Compound  Symmetry  Method  Electron effective mass [electron masses]
AgBSe2  I-42d  r²SCAN  0.22
AgAlO2  P6_3/mmc  SOGGA11  0.51